Simulation summary

Task: estimate the r²SCAN result for Sc2VO4(AsO4) (space group I-4m2) (at 600 K).
Answer: lattice thermal conductivity (a) 2.6 W/(m K), lattice thermal conductivity (b) 2.6 W/(m K) and lattice thermal conductivity (c) 2.5 W/(m K)

Q: What does r²SCAN give for magnesium aluminum oxide (MgAl₂O₄) (space group P3m1) (at 300 K)?
A: The lattice thermal conductivity (a) is 26 W/(m K), the lattice thermal conductivity (b) is 26 W/(m K) and the lattice thermal conductivity (c) is 25 W/(m K).
In the lab, MgAl2O4 (spinel, Fd-3m) shows a thermal conductivity of 14.6 W/(m K) (298 K) and a thermal conductivity of 15.1 W/(m K) (ceramic).

Task: estimate the r²SCAN result for Gd₂GeO₅ (space group P2₁/c) (at 300 K).
Answer: lattice thermal conductivity 2.1 W/(m K), isotopically pure lattice thermal conductivity 2.2 W/(m K), lattice thermal conductivity in 100 nm grains 1.8 W/(m K), lattice thermal diffusivity 0.91 mm²/s, isochoric heat capacity 2.37 MJ/(m³ K) and heat capacity weighted anharmonic linewidth percent of frequency 2.9

Q: What does r²SCAN+rVV10 give for strontium calcium phosphide (SrCa₂P₂) (space group P3̄m1) (at 600 K)?
A: The lattice thermal conductivity (a) is 2.4 W/(m K), the lattice thermal conductivity (b) is 2.4 W/(m K) and the lattice thermal conductivity (c) is 2.0 W/(m K).

Task: estimate the r²SCAN result for LaAlTeO₆ (space group P3̄1c) (at 300 K).
Answer: lattice thermal conductivity (a) 8.5 W/(m K), lattice thermal conductivity (b) 8.5 W/(m K) and lattice thermal conductivity (c) 6.2 W/(m K)

Task: estimate the r²SCAN+rVV10 result for barium calcium telluride (Ba₅CaTe₆) (space group C2/m) (at 300 K).
Answer: lattice thermal conductivity (a) 3.6 W/(m K), lattice thermal conductivity (b) 3.3 W/(m K) and lattice thermal conductivity (c) 3.6 W/(m K)

Q: What does r²SCAN give for potassium sodium beryllium oxide (K₂Na₄Be₂O₅) (space group P4₂/mnm) (at 600 K)?
A: The lattice thermal conductivity (a) is 2.1 W/(m K), the lattice thermal conductivity (b) is 2.1 W/(m K) and the lattice thermal conductivity (c) is 1.2 W/(m K).

Task: estimate the r²SCAN result for CaBi₆O₄(PO₄)₄ (space group P1̄) (at 300 K).
Answer: lattice thermal conductivity 1.1 W/(m K), isotopically pure lattice thermal conductivity 1.1 W/(m K), lattice thermal conductivity in 100 nm grains 1.0 W/(m K), lattice thermal diffusivity 0.52 mm²/s, isochoric heat capacity 2.22 MJ/(m³ K) and heat capacity weighted anharmonic linewidth percent of frequency 4.6

Task: estimate the r²SCAN result for francium calcium hydride (Fr₂CaH₄) (space group I4/mmm) (at 300 K).
Answer: lattice thermal conductivity (a) 3.1 W/(m K), lattice thermal conductivity (b) 3.1 W/(m K) and lattice thermal conductivity (c) 1.2 W/(m K)

Q: What does r²SCAN+U give for FeAlO(PO4) (space group P21/c) (at 600 K)?
A: The lattice thermal conductivity (a) is 3.0 W/(m K), the lattice thermal conductivity (b) is 3.4 W/(m K) and the lattice thermal conductivity (c) is 3.2 W/(m K).

Q: What does r²SCAN give for Y₃ONS₂ (space group C2/m) (at 300 K)?
A: The lattice thermal conductivity is 7.7 W/(m K), the isotopically pure lattice thermal conductivity is 7.7 W/(m K), the lattice thermal conductivity in 100 nm grains is 4.7 W/(m K), the lattice thermal diffusivity is 4.2 mm²/s, the isochoric heat capacity is 1.82 MJ/(m³ K) and the heat capacity weighted anharmonic linewidth percent of frequency is 1.1.

Q: What does r²SCAN give for BaRh₂Ge₄S₆ (space group Pbca) (at 300 K)?
A: The lattice thermal conductivity is 3.6 W/(m K), the isotopically pure lattice thermal conductivity is 3.7 W/(m K), the lattice thermal conductivity in 100 nm grains is 2.2 W/(m K), the lattice thermal diffusivity is 1.9 mm²/s, the isochoric heat capacity is 1.87 MJ/(m³ K) and the heat capacity weighted anharmonic linewidth percent of frequency is 0.95.

Task: estimate the r²SCAN+rVV10 result for magnesium zinc telluride (MgZnTe₂) (space group Pmn2₁) (at 300 K).
Answer: lattice thermal conductivity (a) 10 W/(m K), lattice thermal conductivity (b) 8.8 W/(m K) and lattice thermal conductivity (c) 9.2 W/(m K)

Task: estimate the r²SCAN+rVV10 result for defect chalcopyrite ZnGa₂Te₄ (space group I4̄) (at 600 K).
Answer: lattice thermal conductivity 2.6 W/(m K), isotopically pure lattice thermal conductivity 2.7 W/(m K), lattice thermal conductivity in 100 nm grains 1.8 W/(m K), lattice thermal diffusivity 1.9 mm²/s, isochoric heat capacity 1.36 MJ/(m³ K) and heat capacity weighted anharmonic linewidth percent of frequency 2.2

Task: estimate the r²SCAN+U result for T′-La₄Ni₃O₈ (at 600 K).
Answer: lattice thermal conductivity 2.7 W/(m K), isotopically pure lattice thermal conductivity 2.7 W/(m K), lattice thermal conductivity in 100 nm grains 2.4 W/(m K), lattice thermal diffusivity 0.95 mm²/s, isochoric heat capacity 2.86 MJ/(m³ K) and heat capacity weighted anharmonic linewidth percent of frequency 6.8

Q: What does r²SCAN give for IrGe4 (space group P3121) (at 300 K) (remark: metallic, and in good metals electrons carry most of the heat; the lattice part leaves out scattering by electrons, so may be too high)?
A: The lattice thermal conductivity is 4.5 W/(m K), the isotopically pure lattice thermal conductivity is 4.6 W/(m K), the lattice thermal conductivity in 100 nm grains is 2.5 W/(m K), the lattice thermal diffusivity is 2.0 mm²/s, the isochoric heat capacity is 2.24 MJ/(m³ K) and the heat capacity weighted anharmonic linewidth percent of frequency is 1.3.

Q: What does r²SCAN give for copper beryllium gallium sulfide (CuBe₂GaS₄) (space group I4̄2m) (at 300 K)?
A: The lattice thermal conductivity is 20 W/(m K), the isotopically pure lattice thermal conductivity is 21 W/(m K), the lattice thermal conductivity in 100 nm grains is 8.4 W/(m K), the lattice thermal diffusivity is 9.7 mm²/s, the isochoric heat capacity is 2.07 MJ/(m³ K) and the heat capacity weighted anharmonic linewidth percent of frequency is 0.78.

Task: estimate the r²SCAN+rVV10 result for SrSnOTe (space group Pnma) (at 600 K).
Answer: lattice thermal conductivity 0.69 W/(m K), isotopically pure lattice thermal conductivity 0.69 W/(m K), lattice thermal conductivity in 100 nm grains 0.62 W/(m K), lattice thermal diffusivity 0.44 mm²/s, isochoric heat capacity 1.57 MJ/(m³ K) and heat capacity weighted anharmonic linewidth percent of frequency 6.7

Task: estimate the r²SCAN result for gadolinium bismuth oxide (Gd₆BiO₁₂) (space group R3̄) (at 600 K) (remark: metallic, and in good metals electrons carry most of the heat; the lattice part leaves out scattering by electrons, so may be too high).
Answer: lattice thermal conductivity 2.9 W/(m K), isotopically pure lattice thermal conductivity 2.9 W/(m K), lattice thermal conductivity in 100 nm grains 2.3 W/(m K), lattice thermal diffusivity 1.1 mm²/s, isochoric heat capacity 2.73 MJ/(m³ K) and heat capacity weighted anharmonic linewidth percent of frequency 4.5

Q: What does r²SCAN+rVV10 give for KTlHgSnTe4 (space group I222) (at 300 K)?
A: The lattice thermal conductivity (a) is 0.48 W/(m K), the lattice thermal conductivity (b) is 0.32 W/(m K) and the lattice thermal conductivity (c) is 0.30 W/(m K).

Q: What does r²SCAN+U give for BiCo₂BP₂O₁₀ (space group P2₁/m) (at 600 K)?
A: The lattice thermal conductivity is 2.0 W/(m K), the isotopically pure lattice thermal conductivity is 2.0 W/(m K), the lattice thermal conductivity in 100 nm grains is 1.7 W/(m K), the lattice thermal diffusivity is 0.62 mm²/s, the isochoric heat capacity is 3.27 MJ/(m³ K) and the heat capacity weighted anharmonic linewidth percent of frequency is 4.2.

Q: What does r²SCAN+rVV10 give for Td-WTe₂ (at 300 K)?
A: The lattice thermal conductivity is 9.3 W/(m K), the isotopically pure lattice thermal conductivity is 9.5 W/(m K), the lattice thermal conductivity in 100 nm grains is 5.0 W/(m K), the lattice thermal diffusivity is 6.1 mm²/s, the isochoric heat capacity is 1.51 MJ/(m³ K) and the heat capacity weighted anharmonic linewidth percent of frequency is 0.64.

Q: What does r²SCAN+rVV10 give for BaAu2SiSe3S (space group P1) (at 300 K)?
A: The lattice thermal conductivity is 1.0 W/(m K), the isotopically pure lattice thermal conductivity is 1.0 W/(m K), the lattice thermal conductivity in 100 nm grains is 0.84 W/(m K), the lattice thermal diffusivity is 0.70 mm²/s, the isochoric heat capacity is 1.47 MJ/(m³ K) and the heat capacity weighted anharmonic linewidth percent of frequency is 3.1.

Task: estimate the r²SCAN result for layered LiRhO₂ (at 300 K).
Answer: lattice thermal conductivity 6.3 W/(m K), isotopically pure lattice thermal conductivity 6.4 W/(m K), lattice thermal conductivity in 100 nm grains 5.4 W/(m K), lattice thermal diffusivity 1.9 mm²/s, isochoric heat capacity 3.41 MJ/(m³ K) and heat capacity weighted anharmonic linewidth percent of frequency 6.2

Q: What does r²SCAN give for La₂MnZnAs₂O₂ (space group P4̄m2) (at 600 K)?
A: The lattice thermal conductivity (a) is 4.6 W/(m K), the lattice thermal conductivity (b) is 4.6 W/(m K) and the lattice thermal conductivity (c) is 2.0 W/(m K).

Task: estimate the r²SCAN result for Li2MgGeO4 (space group Pmn21) (at 600 K).
Answer: lattice thermal conductivity (a) 11 W/(m K), lattice thermal conductivity (b) 5.2 W/(m K) and lattice thermal conductivity (c) 8.9 W/(m K)

Q: What does r²SCAN give for Y₂GeO₅ (space group Pnma) (at 300 K)?
A: The lattice thermal conductivity (a) is 7.2 W/(m K), the lattice thermal conductivity (b) is 12 W/(m K) and the lattice thermal conductivity (c) is 6.9 W/(m K).

Q: What does r²SCAN give for Nd₃Si₂O₈Cl (space group Pnma) (at 600 K)?
A: The lattice thermal conductivity is 2.2 W/(m K), the isotopically pure lattice thermal conductivity is 2.2 W/(m K), the lattice thermal conductivity in 100 nm grains is 1.9 W/(m K), the lattice thermal diffusivity is 0.87 mm²/s, the isochoric heat capacity is 2.55 MJ/(m³ K) and the heat capacity weighted anharmonic linewidth percent of frequency is 3.2.

Task: estimate the r²SCAN result for NaLi₂AsO₄ (space group Pmn2₁) (at 300 K).
Answer: lattice thermal conductivity 5.8 W/(m K), isotopically pure lattice thermal conductivity 5.9 W/(m K), lattice thermal conductivity in 100 nm grains 4.2 W/(m K), lattice thermal diffusivity 2.2 mm²/s, isochoric heat capacity 2.66 MJ/(m³ K) and heat capacity weighted anharmonic linewidth percent of frequency 2.4

Q: What does r²SCAN give for Nd₃CuGeS₇ (space group P6₃) (at 600 K)?
A: The lattice thermal conductivity is 1.3 W/(m K), the isotopically pure lattice thermal conductivity is 1.3 W/(m K), the lattice thermal conductivity in 100 nm grains is 0.99 W/(m K), the lattice thermal diffusivity is 0.69 mm²/s, the isochoric heat capacity is 1.84 MJ/(m³ K) and the heat capacity weighted anharmonic linewidth percent of frequency is 4.2.

Q: What does r²SCAN+rVV10 give for La4N2Se3 (space group C2/c) (at 600 K)?
A: The lattice thermal conductivity (a) is 1.3 W/(m K), the lattice thermal conductivity (b) is 1.5 W/(m K) and the lattice thermal conductivity (c) is 1.3 W/(m K).

Q: What does r²SCAN+rVV10 give for actinium bromide (AcBr₃) (space group P6₃/m) (at 300 K)?
A: The lattice thermal conductivity (a) is 1.3 W/(m K), the lattice thermal conductivity (b) is 1.3 W/(m K) and the lattice thermal conductivity (c) is 2.3 W/(m K).